DFT results

At the transition-state theory on optB88-vdW//r²SCAN+rVV10 (no better than guessing on published processes) level, the initial uptake of bis(cyclopentadienyl)dihydridomolybdenum with no inhibitor on TiN(111) bearing a full monolayer of O on the next N sites, one third of them capped with H, vs. amorphous SiO2 at 4.1 OH/nm² (precursor at 10 Pa) (remark: r2SCAN+rVV10 missed its lab check on sticking probabilities; first steps on ideal surfaces, not a film's selectivity; one patch of a glass that a learned potential made; the slab has a lower form; this approach missed its lab check on selectivity; uptake on SiO2 may be too high; uptake on oxidised TiN is rough) shows a log10 of the uptake rate on oxidised TiN over that on SiO2 (350 °C) of -2.2.